bare Mo(110), inhibitor layer of butylphosphonic acid (bound by BuPO3H2 → PC4H10O3* + ½ H2), 1.54 nm² cell, 0.7 molecules per nm² / r2SCAN+rVV10 / surface coverage θ from the molecules' van der Waals radii 0.24 / diameter of the largest opening between the molecules 8.8 angstrom / mean z_top of the molecules above the surface 5.7 angstrom
titanium adsorption system on fcc iridium (100) with one adsorbed atom per cell, cell cross-section parallel to the surface: 118 Å² / r2SCAN + Boltzmann transport (remark: this method missed its lab check) / surface diffuseness 1 − p (0 = fully specular) 0.428 / dρ/d(1/t) per surface in the thick-film limit 3.18 μΩ cm nm / defect cross-section for diffuse scattering 19.1 Å² / excess ρ·t over the clean surface for a normalized defect density of 1 nm⁻² 1.42 μΩ cm nm
a-Al2O3 with an OH site density of 7.2 sites/nm², reaction O-H* + MoCl5 → O-MoCl4* + HCl at a full inhibitor layer of acetylacetone (enol) (bound by Hacac + OH* → C5H7O2* + H2O; 3.6 per nm²), less one molecule per cell,, simulation cell cross-section 1.11 nm² / HSE06-D3(BJ)//r2SCAN+rVV10 (remark: not checked against measurements; a product has no bond to the surface, and might desorb; a surface atom is drawn up, over an unknown barrier; one patch of a glass that a learned potential made; the slab has a lower form) / reaction energy before product desorption, relative to the separated reactants -2.27 eV / energy of the separated products relative to the separated reactants -1.88 eV
the gas-phase dissociative electron attachment e⁻ + AlH(OMe) → AlH + OCH3⁻ / r2SCAN-D4//ωB97X-D3(BJ) (remark: not checked against measurements) / thermochemical threshold at 0 K 2.17 eV